1. Mn₂TiS₄ (Cm, monoclinic): r²SCAN bulk modulus K 59 GPa
2. Ca₄BiAsI₂ (P2/m, monoclinic): r2SCAN+rVV10 principal EFG component V_zz at the Bi site 10.4 ×10²¹ V/m², asymmetry parameter η of the Bi EFG tensor 0.86, modulus of the bismuth nuclear quadrupole coupling e²Qq/h 106 MHz, highest pure quadrupole resonance frequency of bismuth 16.5 MHz, principal EFG component V_zz at the As site 3.38 ×10²¹ V/m², asymmetry parameter η of the As EFG tensor 0.84
3. AuGeBi (C2, monoclinic): r2SCAN+rVV10 occupation n_5d per Au atom 9.6, centre of gravity of the occupied Au 5d states with respect to the Fermi energy -4.76 eV, occupation n_4s per Ge atom 1.5, centre of gravity of the occupied Ge 4s states with respect to the Fermi energy -8.52 eV, occupation n_4p per Ge atom 2.7, centre of gravity of the occupied Ge 4p states with respect to the Fermi energy -3.17 eV
4. C13H11Br2NO3S2 (P-1): r2SCAN+rVV10 energy spacing of the two uppermost valence bands 0.01 eV
5. KNa₂O(OH) (I4mm, tetragonal): r²SCAN m_e* (∥ ab) 0.43 m0, electron effective mass along [001] 0.39 m0
6. C₁₆H₁₃F₆N₅O (P1, triclinic): r²SCAN E_g (r2SCAN, no SOC) 3.94 eV
7. ordered Zr₀.₅Ti₀.₅PdSn (Pm, monoclinic): r2SCAN shifted to the HSE06 gap refractive index (589 nm, 12° from c) 4.93, real part of the refractive index for E ∥ b at 589 nm 5.10, refractive index at 589 nm in a direction 31° from the a axis 4.99
8. Rb2Cu3ZnF12 (R-3m): r²SCAN avg. Bader charge (Rb) 0.94 e, avg. Bader charge (Cu) 1.67 e, avg. Bader charge (Zn) 1.55 e, avg. Bader charge (F) -0.70 e